DFT results

crystal & symmetry & system & method & surface broken bond density D$_{b}$ [per nm²] & longitudinal elastic constant normal to the plane [GPa] \\
\hline
orthorhombic PdSi & No. 62 & decohesion between adjacent (101) planes, MnP-type cell with c > a > b, cleaved at a 0.85 Å layer spacing, leaving Si atoms topmost on each face & r2SCAN meta-GGA & 41.9 & 283 \\